{"formula": "amorphous In2O3", "case": "O atom (bonded to 4 In; 3.37 Å from the defect) at an O vacancy holding one H (charge +1; as H on metal; the missing O was bonded to 3 In; nearest metals In at 1.9 Å, In at 2.0 Å, In at 2.9 Å, In at 3.6 Å and In at 3.7 Å)", "xc": "HSE06 on r2SCAN geometries", "remark": "such values missed their lab check; a learned potential made the glass", "nuclear quadrupole coupling constant C_Q of ¹⁷O [MHz]": -3.44}
{"formula": "P-substituted 2H-WSe₂ (P63/mmc, 6.25% of the Se sublattice, 2.0×10²¹ dopants/cm³)", "case": "periodically doped bulk layered solid, neutral dopants, cell held at the pristine r2SCAN+rVV10 size and shape, no spin-orbit interaction", "xc": "TASK on r2SCAN+rVV10 geometries", "remark": "the same calculation in HSE06 missed its lab check", "optical effective mass m*_opt (undoped host, rigid bands, same hole concentration) [m0]": 0.867, "unscreened plasma energy of the undoped host in the rigid-band approximation at the same hole concentration [eV]": 1.79}
{"formula": "HfZrO₄", "sg": "Pc, monoclinic", "case": "pair made of a substitutional tungsten impurity at the hafnium site and a vacancy on the hafnium sublattice (W_{Hf}–V_{Hf}), ordered alloy, lowest-energy configuration for each charge state", "xc": "DFT (r2SCAN)", "remark": "not checked against measurements", "relaxation volume ΔV_rel of the -3 charge state, Fermi energy at the valence band edge [Å³]": 5.8, "relaxation volume (charge state -3, electron reservoir at the CBM) [Å³]": -0.5}
{"formula": "Br2 adsorbed on bare Mo(110)", "case": "coverage 0.89 per nm², reacted: split into 2 × Br (on Mo), 1 Br-Br bond opened", "xc": "vdW-DF2", "shortest Br-Mo bond length between adsorbate and surface [Å]": 2.73}
{"formula": "SiMe3(NMe2) adsorbed on fluorinated β-Ga2O3(010), with 2.9 terminal F and 8.7 bridging F per nm²", "case": "coverage 0.73 per nm², intact", "xc": "r2SCAN+rVV10", "remark": "the surface is metastable, as it has a lower form", "adsorption-induced deformation energy of the surface [eV]": 1.03, "deformation energy of the adsorbate [eV]": 0.61, "interaction energy of the deformed adsorbate and surface [eV]": -3.49, "dispersion component of the adsorption energy from the nonlocal correlation functional [eV]": -0.53}
{"formula": "CoSi₂", "sg": "Fm3̄m, cubic", "case": "CaF2-type, hydrostatic tension", "xc": "DFT (PBEsol)", "remark": "not checked against measurements", "first-peak true stress of the perfect crystal under hydrostatic tensile loading [GPa]": 28.7, "average engineering linear strain at the stress maximum [%]": 14}
{"formula": "a-InGaZnO₄ at a low density of 5.24 g/cm³", "case": "O atom (bonded to 2 In, 1 Ga and 1 Zn; to 1 In, 1 Ga and 2 Zn without the defect; 2.50 Å from the defect) at an O vacancy holding one H (charge +1; as H on metal; the missing O was bonded to 2 In and 1 Zn; nearest metals In at 2.0 Å, In at 2.1 Å, Zn at 2.2 Å, Zn at 3.1 Å and Ga at 3.2 Å)", "xc": "DFT (r2SCAN)", "remark": "not checked against measurements; a learned potential made the glass; without the cell's charged background, about 0.2 eV higher per unit of positive charge; with the core hole its sign may differ", "initial-state contribution to the O 1s binding energy shift from the average over O atoms in the defect-free film [eV]": 0.05, "defect-induced initial-state shift in the O 1s binding energy of the same atom [eV]": 0.50}
{"formula": "monoclinic (P21/c) ZrO2 with Sc on 6.25% of the cation sites and compensating vacancies on 1.56% of the O sites", "case": "clamped to the polar phase's (111) plane at +3% biaxial strain, in its own lowest orientation, one quasi-random Zr30Sc2O63 cell", "xc": "r2SCAN+rVV10", "average QTAIM atomic charge of Sc [e]": 2.11, "average QTAIM atomic charge of Zr [e]": 2.68, "average QTAIM atomic charge of O [e]": -1.34}
{"formula": "LiMgAuSn", "sg": "F-43m", "case": "r2SCAN structure", "xc": "r2SCAN + Boltzmann transport with a constant mean free path", "remark": "not checked against measurements; the lattice has imaginary phonons at 295 K in one or more functionals", "transverse orbital magnetoresistance ratio averaged over three axes for field times mean free path of 100 T nm [%]": 2.3, "transverse orbital magnetoresistance ratio averaged over three axes for field times mean free path of 1000 T nm [%]": 73, "longitudinal orbital MR ratio [ρ(B) − ρ(0)]/ρ(0) at Bℓ = 100 T nm, three-axis mean [%]": 2.1, "longitudinal orbital MR ratio [ρ(B) − ρ(0)]/ρ(0) at Bℓ = 1000 T nm, three-axis mean [%]": 29}
{"formula": "a-SiO₂ surface with an areal OH density of 4.1 × 10¹⁴ cm⁻²", "case": "reaction O-H* + SiH2I2 → O-SiHI2* + H2 (first ligand exchange), A_cell = 1.45 nm²", "xc": "HSE06-D3(BJ)//r2SCAN+rVV10", "remark": "one patch of a glass that a learned potential made", "calculated thin-slab Eg including surface states prior to reaction [eV]": 7.32, "highest occupied orbital energy E_HOMO of the unreacted slab (vacuum level at zero) [eV]": -9.09, "pre-reaction slab LUMO (vs. vacuum) [eV]": -1.78, "calculated thin-slab band gap including surface states at the transition state [eV]": 4.75, "calculated thin-slab band gap including surface states after the reaction and removal of any gaseous product [eV]": 5.57, "slab HOMO energy vs. vacuum after reaction (any gas-phase product removed) [eV]": -7.55}
{"formula": "Au grown pseudomorphically on the clean TaC(100) surface", "case": "2 ML film", "xc": "r2SCAN+rVV10", "E_vac − EF [eV]": 4.74, "closest film–substrate contact to C, first film layer [Å]": 2.17, "Bader atomic charge averaged over the first layer [e]": -0.08, "abs(ms) per atom in the topmost layer, Hirshfeld partitioning [μB]": 0.00, "d-band center of the top layer relative to the Fermi level [eV]": -3.56}
{"formula": "V_O defect in a stack of a-HfO₂ sandwiched between TaN(001) electrodes, with added O at an areal density of 4.8 nm⁻²", "case": "in a-HfO₂, 9.6 Å from the outermost atomic plane of the electrode at interface 2, coordinated by 4 Hf, 8.0×10¹³ cm⁻²", "xc": "hybrid DFT (HSE06)", "remark": "one site in one model", "charge state of the defect when the electrode sets the Fermi level [e]": 0.00, "shortest distance across the vacancy, Hf-Hf [Å]": 3.21}
{"formula": "clean m-HfO₂(1̄11)", "case": "surface Hf atom (bonded to 6 O, and to C of the adsorbate; 0.8 Å below the adsorbate-free surface's top heavy atom) beside intact adsorbed GaMe3, adsorbed at an areal density of 0.76/nm²", "xc": "HSE06 ΔSCF on r2SCAN+rVV10 geometries", "remark": "its lab check passed, but had no case like this; less sure for a transition metal in a compound", "hafnium 4f7/2 core-electron binding energy shift (ΔCEBE) from the same level in the substrate [eV]": 0.10}
{"formula": "Ca-doped monoclinic ZrO₂ (P21/c) with Ca on 3.12% of cation sites and charge-compensating vacancies on 1.56% of O sites", "case": "+3% biaxial strain relative to the polar phase's (111) plane, lowest-energy orientation for this phase, one Zr₃₁CaO₆₃ SQS cell", "xc": "r2SCAN+rVV10", "remark": "not checked against measurements", "shortest lattice parameter of the pseudocubic cell [Å]": 5.008, "pseudocubic lattice parameter bpc, with apc ≤ bpc ≤ cpc [Å]": 5.172, "longest pseudocubic lattice parameter [Å]": 5.368}
{"formula": "the aqueous cleavage of the Ge-Ge bond of Ge(OH)3-GeH3 (a cluster model of germanium) by HF2⁻", "case": "3 further explicit waters, etchant at 1 mol/L, associative path", "xc": "LC-ωPBE-D3(BJ)/SMD//B3LYP-D4", "remark": "this method missed its lab check; ωB97M-V's barriers for Ge and SiGe are far above those from measured etch rates", "ΔG‡ at 25 °C (maximum rise in G from the reactants or any prior minimum) [kJ mol⁻¹]": 156.8, "log10(k_Eyring/s⁻¹) per bond at 25 °C with 1 mol/L etchant": -14.7}
{"formula": "bare (0001) face of ruthenium", "case": "bis(ethylcyclopentadienyl)ruthenium adsorbed on a full inhibitor layer of diethyl disulfide (bound by Et2S2 → 2 C2H5S*; 2.5 per nm²), supercell area 1.57 nm², p_gas = 10 Pa", "xc": "transition-state theory on r2SCAN+rVV10", "remark": "not checked against measurements; with estimated vibrations", "log10(θ) at adsorption-desorption equilibrium for the intact molecule, 250 °C, reactions ignored": -9.4}
{"formula": "TiO₂ in the rutile structure with Al on 2 of the Ti sites and 1 O site left vacant in 16 formula units", "case": "lowest-energy config. found, (001) film strained to match RuO₂, s.g. Cm, ideal rutile axes a ≤ b", "xc": "DFT (PBEsol)", "remark": "not checked against measurements; the rutile cell can't hold a distortion that may lower it; functionals disagree on whether it's polar; the cell is polar, so this may be a frozen ferroelectric's response; undoped rutile TiO2 comes out much too soft; includes local shifts around the defects", "ionic polarisation using formal charges [μC/cm2]": 7.3}
{"formula": "gas-phase reaction LaCp2F → LaCp2 + F", "xc": "a collision-limit estimate on ωB97M(2)//PBE0-D3(BJ)", "remark": "not checked against measurements", "upper bound on log10(k∞/s⁻¹) at 200 °C": -55.7, "upper bound on log10(k∞/s⁻¹) at 300 °C": -43.2, "upper bound on log10(k∞/s⁻¹) at 400 °C": -34.5}
{"formula": "an O vacancy near the interface of amorphous Al2O3 on amorphous SiO2", "case": "2.6 Å into the amorphous Al2O3 from interface 1, at a site bonded to 3 Al", "xc": "TASK", "remark": "one site in one model; a nearby site is lower; a lower state of another sort isn't counted; not converged with the cell's size; a lower structure may be missing; the same calculation in HSE06 missed its lab check", "effective U for charge state +1 [eV]": 1.11}
{"formula": "Rh", "sg": "Fm3̄m, cubic", "case": "Be replacing Rh at the peak of the γ-surface path for a 1/6[112̄] displacement on (111)", "xc": "DFT (r2SCAN)", "remark": "not checked against measurements", "E_seg at the site nearest the fault plane, negative for binding [eV]": -0.075, "change in fault energy per 1% of sites, estimated for a dilute random solid solution [mJ/m²]": -6.3}
{"formula": "bare Si(001)-2×1 surface", "case": "reaction NH3(g) → NH2* + H* (dissociative adsorption) at neighbouring atoms of two dimers in one row (bare Ge and bare Ge), in-plane supercell area 2.36 nm²", "xc": "transition-state theory on rev-vdW-DF2//r2SCAN+rVV10", "remark": "r2SCAN+rVV10 missed its lab check on barriers; a state with two lone dangling bonds may have a lower, spin-polarized form", "log10 of the number of barrier crossings per second per free site from the gas at 1 Torr, 400 °C": 1.4, "log10 of the number of barrier crossings per second per free site from the gas at 1 Torr, 600 °C": 1.6, "log10 of the number of barrier crossings per second per free site from the gas at 1 Torr, 800 °C": 1.7, "log10 of the number of barrier crossings per second per free site from the gas at 1 Torr, 1000 °C": 1.9}
{"formula": "polar orthorhombic (Pca21) Hf₀.₅Zr₀.₅O₂ with Lu on 12.5% of the cation sites and Nb on 12.5% of the cation sites", "case": "stress-free cell, one SQS of composition Hf₁₂Zr₁₂Lu₄Nb₄O₆₄, uniform +P to -P reversal, polar ↔ spacer layers", "xc": "HSE06 on r2SCAN+rVV10 geometries", "remark": "another path to the same state is lower", "calculated bandgap energy (at the transition state) [eV]": 5.04}
{"formula": "surface-bound OH on the (111) facet of iridium", "case": "slab cell with a surface area of 1.03 nm²", "xc": "r2SCAN+rVV10//rev-vdW-DF2", "ΔEf per adsorbate at 1.0 nm^-2 vs. H₂O(g) and H₂(g), mean [eV]": 0.10, "ΔEf per adsorbate at 15.5 nm^-2 vs. H₂O(g) and H₂(g), mean [eV]": -0.15}
{"formula": "a shorted capacitor of polar (Pca21) Hf0.5Zr0.5O2 (001) between Rh(110) electrodes", "case": "8 cation planes thick, ordered alloy, fcc Rh strained to fit the film, abrupt single-domain model, polarization counted from cubic fluorite, polarized from bottom to top, with one O moved from the film's outermost layer into the electrode at the bottom interface, one per 79 Å², neutral cell, planes counted from the interface that the polarization points away from", "xc": "r2SCAN+rVV10", "remark": "not checked against measurements; the moved atom left the layer that it was put in", "mean Bader charge per cation in cation plane 7 [e]": 2.67, "mean Bader charge per cation in cation plane 8 [e]": 2.44}